Simulation summary

| crystal | symmetry | case | functional | remark | average electron effective mass [m₀] |
|---|---|---|---|---|---|
| SrMg2N2 (strontium magnesium nitride) | P4mm | - | WC | - | 0.22 |
| Al2Te3 (aluminum telluride) | R3 | +3% shear strain between [1-100] and [0001] | PBE | - | 0.16 |
| ordered Ge1.5Sn1.5N4 | Pm | - | PBEsol | - | 0.16 |
| SrSbFeMnO6 | R3 | - | PBE | doubtful: the gap is so narrow that the bands may be inverted | 1.61 |
| ScGaAlN3 (scandium gallium aluminum nitride) | I4mm | -2% biaxial strain in the (001) plane | LDA | doubtful | 0.19 |
| CdInAlO4 (cadmium indium aluminum oxide) | Imma | +4.5% biaxial strain in the (001) plane | LDA | - | 0.19 |
| InAl5N6 (indium aluminum nitride) | R3 | - | PBEsol | - | 0.29 |
| YInN2 (yttrium indium nitride) | R-3m | - | WC | - | 0.17 |